1. La2P3Pt7Sc (I-4m2): r²SCAN mean Bader charge on lanthanum atoms 1.70 e, mean Bader charge on scandium atoms 1.75 e, mean Bader charge on platinum atoms -0.64 e, mean Bader charge on phosphorus atoms -0.23 e
2. O9Sr4Ta2 (P-3c1): r²SCAN mean Bader charge on strontium atoms 1.61 e, mean Bader charge on tantalum atoms 2.96 e, mean Bader charge on oxygen atoms -1.37 e